TM gives monoclinic Sc$_{4}$AsSb$_{2}$Bi (P2/m, #10) a DOS within ~0.4 eV of E$_{F}$ of 0.208 states/eV per atom.

r2SCAN+SOC gives neutral antisite Ca on the Au sublattice in tetragonal CaMg$_{2}$Au$_{2}$ (P4/mmm, #123) (30-atom cell) a DOS within ~0.4 eV of E$_{F}$ of 0.448 states/eV per atom.

GGA-PBEsol predicts that a Cu dopant on a Co site in monoclinic LaCoAs$_{2}$ (C2/m, #12) (1 in 8) has a DOS within ~0.4 eV of E$_{F}$ of 0.697 states/eV per atom, a spin polarisation in the vicinity of the Fermi level of 4.17 % and a maximum local spin moment of 0.651 μB.

LDA predicts that a neutral vacant Cr site in cubic HfWCr$_{4}$ (F$\bar{4}$3m, #216) (24-atom cell) has a DOS within ~0.4 eV of E$_{F}$ of 0.934 states/eV per atom.

r2SCAN+SOC gives a Hf dopant on a Zr site in tetragonal Zr$_{2}$Rh$_{2}$Ag (P4/mbm, #127) (1 in 12) a DOS within ~0.4 eV of E$_{F}$ of 0.629 states/eV per atom.

OFR2 gives a neutral vacant Ta site in tetragonal SrTaIr (P4/nmm, #129) (24-atom cell) a DOS within ~0.4 eV of E$_{F}$ of 0.802 states/eV per atom.

LDA gives tetragonal Ca$_{2}$PtPd$_{3}$Al$_{4}$ (P$\bar{4}$m2, #115) a DOS within ~0.4 eV of E$_{F}$ of 0.494 states/eV per atom.

r2SCAN+D3(BJ)-ATM predicts that Hf3Zr4N7 (C2/m) has a DOS within ~0.4 eV of E$_{F}$ of 0.311 states/eV per atom.